Calculated properties

compound	symmetry	case	theory	remark	work function [eV]
CaMgIn	Pnma	(001) surface, 8.7 Å film	DFT-HSE06	-	3.15
CoSi2Zr3 (100)	Pnma	slab thickness = 10.5 Å	r2SCAN+rVV10	-	4.06
Ca3Zn4 (010)	Immm	slab thickness = 11.1 Å	DFT-HSE06	-	3.14
Au3Ca2Pd2 (001)	C2/m	slab thickness = 12.8 Å	DFT-HSE06	-	4.30
Ti2Co2Cu	P4/mbm	(100) surface, 10.0 Å film	DFT-HSE06	-	3.87
Au3Ge2 (110)	P-1	slab thickness = 8.9 Å	DFT (LDA)	-	4.97
AsAuTe (110)	Pnma	slab thickness = 8.5 Å	mBEEF	-	5.24
Mg2Zn3Ga4	Fmmm	(110) surface, 4.4 Å film	DFT-r2SCAN	doubtful: the cells may differ in a second way, such as a distortion that only some of them made, so their differences needn't come from the stated change	4.18